Computed values

[r²SCAN] La5CdSi2 in I4/mcm: atomic volume = 30.5 Å³ per atom
[r²SCAN] Ba3Zn3Al in Cmcm: atomic volume = 31.2 Å³ per atom
[r²SCAN] La3Zn8Ga3 in C2/m: atomic volume = 19.6 Å³ per atom
[r²SCAN] CeMnNi4 in F-43m: atomic volume = 13.8 Å³ per atom